DFT results

compound, symmetry, system, method, remark, result
w-ZnO:Cd with Cd at 8.33% of cation sites, -, "(0001) film at -2% biaxial strain, one quasi-random Zn44Cd4O48 cell", r2SCAN+rVV10, -, volume per cation site 23.58 Å³; c/a ratio 1.675; mean internal parameter u 0.3694; mean in-plane stress (positive if tensile) -4.2 GPa
reaction CoCp2* → Co(cyclo[CCHCHCHCH])(Cp)* + H* on Co/Si-terminated CoSi(100) precovered with 3.8 I per nm², -, 1.56 nm² cell, harmonic transition-state theory on rev-vdW-DF2, "this method missed its lab check on clean surfaces' barriers; the search may have missed a lower arrangement of the layer; any barrier to entering the layer is left out; may be too fast, as any rise to the separated fragments isn't counted", "log10 of the reaction probability per collision from the gas (300 °C, if the layer doesn't block it) 0.0"
Si3N4, P31c, "α-Si3N4-type structure, in tension along [0001], other stresses relaxed", r²SCAN, -, volume change (at 1% tensile strain) 0.6 %; volume change (at 2.5% tensile strain) 1.4 %; volume change (at 5% tensile strain) 2.7 %; volume change (at 7.5% tensile strain) 4.0 %; volume change (at 10% tensile strain) 5.3 %; volume change (at 12.5% tensile strain) 6.6 %
bare hexagonal La2O3(0001), -, "surface O atom (bonded to 4 La; 1.1 Å below the adsorbate-free surface's top heavy atom) beside reacted H2S (split into SH (on La) and H (on O)), coverage 0.83 per nm²", PBEsol ΔSCF on r2SCAN+rVV10 geometries, "its lab check passed, but had no case like this; the substrate's O line converged slowly; other products may be lower; a little less sure, as it converged slowly", core-level O 1s binding-energy shift (relative to the substrate's own line) -0.22 eV
NiSi, Pnma, "unsupported (001) film with a thickness of 1.11 nm, made, 16 atomic layers, both faces Si-terminated and cut 0.59 Å above the next Ni layer, with 5.9 H atoms/nm² adsorbed in an ordered layer on the top face, 300 K, current along [100]", PBEsol on rescaled r2SCAN geometries, not checked against measurements, ballistic conductance per width (Fermi level shifted by -0.2 eV) 5.19 G₀/nm; ballistic conductance per width (Fermi level shifted by -0.1 eV) 5.02 G₀/nm; ballistic conductance per width (Fermi level shifted by +0.1 eV) 6.17 G₀/nm; ballistic conductance per width (Fermi level shifted by +0.2 eV) 6.27 G₀/nm
α-quartz SiO2, P3221, "Sn on Si's site next to Sn on Si's site, charge -1, spin 1/2, about C1 symmetry, nucleus: O with 1 Si at 1.60 Å and 1 Sn at 1.97 Å, 3.86 Å from the atom with the most spin", r2SCAN on HSE06 geometries, "a lower, rearranged state exists", quadrupole coupling eQVzz/h of ¹⁷O -4.61 MHz; net spin on the atom (in its Voronoi cell) 0.098 electrons
B-Ta2O5, C2/c, Co on Ta's site, r2SCAN with HSE06 band edges, such peaks were too low in GaN; this method missed its lab check on levels, emission peak if radiative (hole capture at charge -3) 1.99 eV
amorphous InZnO_x (In/Zn = 1/5), -, "H atom (of a hydroxyl; nearest O at 0.974 and 2.19 Å; its O has Zn at 2.01 Å (which has 4 O), Zn at 2.10 Å (5 O), Zn at 2.11 Å (4 O)) at interstitial H (charge -1; as a hydroxyl; nearest metals Zn at 2.4 Å, Zn at 2.4 Å, Zn at 2.6 Å, Zn at 2.8 Å and In at 2.9 Å)", r²SCAN, "such values missed their lab check, which had only other elements; a learned potential made the glass; it may ionize in a larger cell; metals trap two of the electrons, and in HSE06 such forms are almost never as stable as charge +1", quadrupole coupling C_Q of ²H 0.274 MHz; field-gradient asymmetry η 0.03